Zr₀.₅₈Hf₀.₄₂O₁.₄₅₅N₀.₃₆₄ glass was studied in r2SCAN+rVV10 (remark: a learned potential made the glass), where its Cahill-Pohl lower limit to the thermal conductivity at 300 K equals 0.98 W/(m K), its high-T Cahill-Watson-Pohl minimum thermal conductivity equals 1.1 W/(m K), its longitudinal speed of sound equals 5.34 km/s and its transverse sound velocity vt equals 2.77 km/s.
Si on Al's site in amorphous MgAl2O4 was studied in HSE06 (remark: this method failed its lab check; a learned potential made the glass), where its SD of the (+1/-1) level above EV over sites equals 0.15 eV.
76.8SiO₂–8.1P₂O₅–15.1ZrO₂ glass (mol%) was studied in r2SCAN+rVV10 (remark: a learned potential made the glass; this method failed its lab check; its conductivities tend to be low), where its Allen-Feldman thermal conductivity at 600 K equals 0.964 W/(m K).
Si₀.₃₁Al₀.₂₉B₀.₂₉La₀.₁₁O₀.₆₉₄N₀.₆₄₁ glass was studied in r2SCAN+rVV10 (remark: a learned potential made the glass), where its harmonic cV at 500 K equals 0.827 J g⁻¹ K⁻¹ and its harmonic cV at 600 K equals 0.883 J g⁻¹ K⁻¹.
38BaO–38HfO₂–24ZrO₂ glass (mol%) was studied in r2SCAN (remark: a learned potential made the glass), where its static relative permittivity equals 17.108.
36.1Al₂O₃–57.1SiO₂–6.8TiO₂ glass (mol%) was studied in r2SCAN (remark: a learned potential made the glass), where its formation energy E_f equals -3.017 eV per atom.
Within r2SCAN+rVV10, Ge₄₅Se₃₉Te₁₆ glass (remark: a learned potential made the glass) is found to have a harmonic cV at 500 K of 0.292 J g⁻¹ K⁻¹ and a harmonic cV at 600 K of 0.294 J g⁻¹ K⁻¹.
Within r2SCAN+rVV10, 73SnO₂-27ZrO₂ glass (mol%) (remark: a learned potential made the glass) is found to have a dens. of 6.10 g/cm^3.
58.4ZnO–18.4MgO–8.1In₂O₃–15.1WO₃ glass (mol%) was studied in r2SCAN+rVV10 (remark: a learned potential made the glass), where its mass density ρm equals 6.019 g/cm^3, its E-modulus equals 95.479 GPa, its average cation coordination number equals 4.794, its bond length averaged over all bonds equals 2.010 angstrom and its ΔEf equals -1.969 eV per atom.
Si₀.₆₆Al₀.₃₄O₀.₉₁₅N₀.₆₁ glass was studied in r2SCAN+rVV10 (remark: a learned potential made the glass), where its mass density ρm equals 2.855 g/cm^3, its E-modulus equals 155.408 GPa, its average cation coordination number equals 4.068, its bond length averaged over all bonds equals 1.735 angstrom and its ΔEf equals -2.183 eV per atom.
non-crystalline Mo₇₀Ni₃₀ was studied in r2SCAN (remark: a learned potential made the glass), where its mass density ρm equals 9.833 g/cm^3, its ⟨CN⟩ equals 12.607, its bond length averaged over all bonds equals 2.753 angstrom and its ΔEf equals 0.214 eV per atom.
Pd replacing In (Pd_In) in In₄₀O₆₀ glass (Δμ_Pd = 0 (fcc), Δμ_In = 0 (tetragonal), EF − E_VBM = 0, site average) was studied in r2SCAN (remark: the same calculation in HSE06 failed its lab check; a learned potential made the glass; only 3 of 6 sites gave a value), where its ΔEf (charge state -2) equals 7.79 eV.
Within r2SCAN+rVV10, 27.4Ga₂O₃–51SnO₂–21.7ZnO glass (mol%) (remark: a learned potential made the glass) is found to have a mean Born effective charge (BEC) on gallium atoms of 3.03 e, a mean Born effective charge (BEC) on oxygen atoms of -2.03 e, a mean Born effective charge (BEC) on tin atoms of 4.02 e and a mean Born effective charge (BEC) on zinc atoms of 2.22 e.
73.6Nb₂O₅–7.5La₂O₃–7.5Ta₂O₅–11.3SiO₂ glass (mol%) was studied in r2SCAN+rVV10 (remark: a learned potential made the glass), where its harmonic cV at 100 K equals 0.192 J g⁻¹ K⁻¹, its harmonic cV at 150 K equals 0.285 J g⁻¹ K⁻¹, its harmonic cV at 200 K equals 0.357 J g⁻¹ K⁻¹, its harmonic cV at 250 K equals 0.411 J g⁻¹ K⁻¹, its harmonic cV at 300 K equals 0.452 J g⁻¹ K⁻¹ and its harmonic cV at 400 K equals 0.506 J g⁻¹ K⁻¹.
49.3In₂O₃–29.9SnO₂–20.9MgO glass (mol%) was studied in r2SCAN+rVV10 (remark: a learned potential made the glass), where its mass density ρm equals 6.516 g/cm^3, its E-modulus equals 109.635 GPa, its average cation coordination number equals 5.671, its bond length averaged over all bonds equals 2.127 angstrom and its ΔEf equals -1.899 eV per atom.
Within r2SCAN+rVV10, 86.4ZnO-13.6In₂O₃ glass (mol%) (remark: a learned potential made the glass) is found to have a harmonic cV at 500 K of 0.510 J g⁻¹ K⁻¹ and a harmonic cV at 600 K of 0.523 J g⁻¹ K⁻¹.
Ge₅₀Ga₁₆S₃₄ glass was studied in r2SCAN with HSE06's shift (remark: a learned potential made the glass; this method failed a lab check: Tauc gap, between like materials), where its computed Tauc optical gap equals 0.746 eV.
amorphous Si63H19N18 at 2.310 g/cm³ was studied in r2SCAN+rVV10 (remark: a learned potential made the glass), where its harmonic cV at 500 K equals 0.975 J g⁻¹ K⁻¹ and its harmonic cV at 600 K equals 1.03 J g⁻¹ K⁻¹.
Si₆₀C₂₇N₁₃ glass (mass density 2.200 g cm⁻³) was studied in r2SCAN+rVV10 (remark: a learned potential made the glass), where its harmonic cV at 100 K equals 0.230 J g⁻¹ K⁻¹, its harmonic cV at 150 K equals 0.403 J g⁻¹ K⁻¹, its harmonic cV at 200 K equals 0.549 J g⁻¹ K⁻¹, its harmonic cV at 250 K equals 0.666 J g⁻¹ K⁻¹, its harmonic cV at 300 K equals 0.757 J g⁻¹ K⁻¹ and its harmonic cV at 400 K equals 0.881 J g⁻¹ K⁻¹.
Within r2SCAN+rVV10, 32.3Ga₂O₃-25.2In₂O₃-42.5ZnO glass (mol%) (remark: a learned potential made the glass; this method failed its lab check; its conductivities tend to be low) is found to have an Allen-Feldman thermal conductivity at 600 K of 0.844 W/(m K).
Within r2SCAN+rVV10, amorphous Hf57Al24Mg19 oxide (remark: a learned potential made the glass; this method failed its lab check; its conductivities tend to be low) is found to have an Allen–Feldman (AF) thermal conductivity at T = 300 K of 0.861 W/(m K) and an α(300 K) of 0.337 mm²/s.
Mo₅₈N₂₄Si₁₂B₆ glass was studied in r2SCAN (remark: a learned potential made the glass), where its harmonic cV at 100 K equals 0.158 J g⁻¹ K⁻¹, its harmonic cV at 150 K equals 0.225 J g⁻¹ K⁻¹, its harmonic cV at 200 K equals 0.270 J g⁻¹ K⁻¹, its harmonic cV at 250 K equals 0.301 J g⁻¹ K⁻¹, its harmonic cV at 300 K equals 0.323 J g⁻¹ K⁻¹ and its harmonic cV at 400 K equals 0.350 J g⁻¹ K⁻¹.
Within HSE06, a Si-on-N antisite defect (Si_N) in Si₄₀N₄₀O₂₀ glass (remark: this method failed its lab check in oxides; a learned potential made the glass) is found to have a SD of the (+2/+1) level above EV over sites of 0.25 eV, a SD of the (+1/0) level above EV over sites of 0.95 eV, a SD of the (0/-1) level above EV over sites of 0.76 eV and a SD of the (+1/-1) level above EV over sites of 0.81 eV.
amorphous Ge51Ti49 oxide was studied in r2SCAN+rVV10 (remark: a learned potential made the glass), where its Cahill-Pohl lower limit to the thermal conductivity at 300 K equals 0.92 W/(m K), its high-T Cahill-Watson-Pohl minimum thermal conductivity equals 1.0 W/(m K), its longitudinal speed of sound equals 4.82 km/s and its transverse sound velocity vt equals 2.72 km/s.